First-principles data

| crystal | symmetry | system | functional | remark | result |
|---|---|---|---|---|---|
| cubic Mo | Im3̄m, No. 229 | free-standing 2.28 nm thick (111) film, 25 monolayers, 300 K, transport along [101̄], projected onto atomic spheres | r2SCAN | - | layer-resolved ballistic conductance fraction (layer 13 from the top) 4.0 % |
| SrTiO₃ in the perovskite structure with 1 Ga and 1 F substituting for Ti and O, respectively, per 8 f.u. | - | most stable configuration found, fully relaxed, Pm symmetry, pseudocubic a ≤ b ≤ c, clamped single-domain values at 0 K | r²SCAN+rVV10 with PBEsol's Born charges and ε∞ | this method missed its lab check; a very soft mode makes the permittivity uncertain along one axis; the cell is polar, so this may be a frozen ferroelectric's response; its symmetry isn't settled; omits the quantum motion that keeps real SrTiO3 non-polar | mean static dielectric constant ε0 202; total (electronic + ionic) dielectric constant along a 233; static κ along the b axis 262; c-axis static dielectric constant 110 |
| bare m-HfO₂(001) surface | - | ordered monolayer of the thiol C12H10S (R-SH → RS* + H*, R = biphenyl-4-yl, H* on a surface anion) | optB88-vdW on rev-vdW-DF2 geometries | not checked against measurements; a small difference, which magnifies errors; at one density or more, includes a rearrangement of the surface | differential reaction energy per molecule from 2.53 to 3.79 molecules/nm² (negative = favorable) -2.0 eV |
| decomposition of adsorbed CH₃NH₂ to adsorbed CH₃NH and adsorbed H on silicon-terminated HfSi(210) (indexed with b < c < a) | - | - | RPBE//rev-vdW-DF2 | - | transition-state energy relative to the adsorbed reactant 1.23 eV; transition-state energy relative to the gas-phase reactant 0.32 eV |